DFT results

VASP (RPBE) predicts that Pt3Rh/Pt(111) under +2% strain at 200 °C has an ε_d of -1.95 eV, a lowest exchange energy E_ex with the second layer of -0.30 eV, an energy change upon adsorption of CO of -1.73 eV, a CO–metal stretching vibration frequency in the atop geometry of 509 1/cm and a ν_C–O (on-top CO) of 2047 1/cm. VASP (RPBE) gives −1% strained Pd/Ir(111) an ε_d of -2.06 eV, a lowest exchange energy E_ex with the second layer of 0.57 eV, an OH adsorption energy minus the scaling prediction of 0.07 eV, a η_ORR of 0.666 V and an overpotential for H₂ evolution of 0.01 V.